First-principles data

DFT (PBEsol) predicts that Mg2FeNiF8 (Immm) has a volume of 11 Å³ per atom.